DFT results

The tungsten interstitial (W_i) in m-hafnia (charge -1, spin 1/2, about C1 symmetry, nucleus: O with 3 Hf at 2.13 to 2.21 Å and 1 W at 2.14 Å, 2.14 Å from the atom with the most spin) was studied in r2SCAN on HSE06 geometries (remark: the sign means little, as η is near 1), where its ¹⁷O quadrupole coupling constant equals -2.51 MHz.